First-principles data

With r2SCAN, we obtain for tetragonal ZnSr2F2 [I4/mmm] a bulk modulus of 37 GPa.
Calculations on hexagonal InY2S [P6_3/mmc] with r2SCAN yield a bulk modulus of 72 GPa.
Calculations on rhombohedral HfMgBr6 [R3] with r²SCAN+U yield a bulk modulus of 10 GPa.
Calculations on trigonal HgP2 [P-3m1] with r²SCAN+D4 yield a bulk modulus of 32 GPa.
With PBEsol, we obtain for tetragonal RhHf3 [I-42m] a bulk modulus of 140 GPa.
With r2SCAN, we obtain for CaYO2(O2) [Cm] a bulk modulus of 86 GPa.
With r2SCAN, we obtain for tetragonal Bi2NiHf4 [I4/mcm] a bulk modulus of 89 GPa.
With r2SCAN, we obtain for monoclinic GaAgLi3 [P2_1/m] a bulk modulus of 40 GPa.